DFT results

crystal & functional & bulk modulus K [GPa] & measured \\
\hline
fcc tin & PET-OMat-S (machine-learned potential) & 47 & Sn (I41/amd): bulk modulus = 52 GPa \\